Ta2Co3Sn, (10-10) film, about 13 Å thick (on the ordered crystal's own axes) / r2SCAN / workfunction: 4.49 eV
YRhZn (P-62m) / MACE-MPA-0 (machine-learned potential) / average volume per atom: 19.2 Å³/atom
Sc3ZnAl3Ge2 (P31m), Sn substituting for Ge, 1 in 6 / PBEsol / substitution energy: 0.73 eV
Sc2TaNbO8 (P2), neutral niobium self-interstitial, 24 atoms per supercell / r2SCAN / cell spin magnetic moment: 1 μB / maximum spin magnetic moment on a single atom: 0.975 μB
Sc2Zr3N4 (P-3m1), (10-10) surface plane, film 11.1 angstroms in thickness / HISS / electronic density of states near the Fermi level (within about 0.2 eV): 0.271 states/eV per atom
Ti5CuSb2 (C2/c), Li substituting for Cu, 1 in 4 / r2SCAN / lattice parameter a: 11.61 Å / unit cell dimension b: 10.41 Å / unit-cell parameter c: 5.133 Å / ⟨dNN⟩ (dopant site, 10-fold coordination): 2.701 Å / change in cell volume per atom: 0.440 %
IrBiS (Pca21) / r2SCAN / lattice parameter a: 6.198 Å / unit cell dimension b: 6.178 Å / unit-cell parameter c: 6.202 Å / ρ: 12.12 g/cm³ / nearest-neighbor distance averaged over all atoms: 2.488 Å / min. internuclear distance: 2.421 Å; vs experiment: IrBiS (pyrite type, P213): density 12.41 g/cm³ (298 K, ordered, X-ray density)
WMoO6 (Pm), two-dimensional (2D) nanosheet, layer number N = 1 / rev-vdW-DF2 (remark: doubtful) / valence band maximum below the vacuum level: 9.00 eV
Cd4Se3Te (Pc), antimony atom occupying a selenium lattice site (site 1 of 3), site fraction 1/12 / revPBE0 (remark: doubtful) / cell spin magnetic moment: 1 μB
NpPt (Cmcm), (010) surface plane, film 10.3 angstroms in thickness / rMS-RPBEl / electronic density of states near the Fermi level (within about 0.2 eV): 3.393 states/eV per atom / spin polarisation near the Fermi level: 81.60 % / maximum spin magnetic moment on a single atom: 3.829 μB
Tl2ReCl6 (Fm-3m), zinc atom occupying a thallium lattice site, site fraction 1/8 / r2SCAN (remark: not the ground state; doubtful) / cell spin magnetic moment: 11 μB / maximum spin magnetic moment on a single atom: 2.004 μB
Cu4CdSn3Bi4 (P-43m) / PBEsol / ρ: 9.249 g/cm³ / nearest-neighbor distance averaged over all atoms: 2.822 Å / lattice parameter a: 6.541 Å / mean interatomic distance between tin and its 4 nearest neighbouring atoms: 2.822 Å / mean interatomic distance between cadmium and its 4 nearest neighbouring atoms: 2.863 Å